In the lab, Pt (Fm-3m) shows a mean surface energy of 2.28 J/m² (polycrystal). The (001) surface of Pt in Fm-3m (9.9 Å film) was studied in WC (remark: doubtful: it includes the strain energy of another functional's geometry), where its γ_surf equals 2.23 J/m².
A neutral vacancy (site 2 of 2) in hexagonal graphite (C) (relative to the pure elements, supercell of 36 atoms) was studied in vdW-DF-cx (remark: doubtful: it includes the strain energy of another functional's geometry), where its ΔE_f equals 7.92 eV.